Computed values

* HfTiSe4 (Pc): MS0 hole mass (harmonic mean over directions) 0.317 m_e
* Sn5Ge5Si2 (Cm), neutral Si-on-Ge antisite (next to 2 Ge and 2 Sn), 36-atom cell, from the pure elements: GGA-PBEsol (remark: doubtful: it relaxed to a cell whose proportions differ from the given one's by over 8%) defect formation energy 0.12 eV
* Sc₂CoAl₄Ge₂ (I4/mmm), Si atom occupying a Ge lattice site (SiGe), 1 of 8 replaced: r2SCAN+rVV10 density of states within about 0.4 eV of the Fermi level 0.281 states/eV per atom
* CsClF₆ (R3̄m), (112̄0) facet, thickness t = 5.7 Å: GGA-PBEsol calculated band gap 3.47 eV
* HfZr₂ (P6̄2m), Ta atom occupying a Zr lattice site (TaZr) (next to 6 Hf and 6 Zr), 25% Ta-doped: r²SCAN density of states within about 0.4 eV of the Fermi level 1.098 states/eV per atom
* Ca₂Ir₂In (P4/mbm), (1 0 0) facet, thickness t = 10.3 Å: HSE calculated band gap 0.00 eV
* Mg₃Ga₁₃ (Amm2), neutral vacancy on the Mg sublattice (VMg) (next to 10 Ga and 2 Mg), 32 atoms/cell: MS-B86bl (remark: doubtful) density of states within about 0.4 eV of the Fermi level 0.400 states/eV per atom
* Zr2InN, (11-20) film, about 10 Å thick (on the ordered crystal's own axes): HSE density of states within about 0.2 eV of the Fermi level 0.318 states/eV per atom